Calculated properties

We ran r2SCAN meta-GGA on Y diffusion along the coincidence interface of Rh(111) with O-terminated α-quartz SiO2(0001) (matched at 13:4 surface cells, rotated by 13.9°, SiO2 strained by -1.5% and -1.5%) (remark: this method missed its lab check; an idealized interface; metastable, as the host can rebuild around the defect; the defect probably lies lower away from the interface) and found that its migration barrier of the Y interstitial or interstitialcy (along [-101]) is 3.50 eV and its migration barrier of the Y interstitial or interstitialcy (along [1-21]) is 3.50 eV.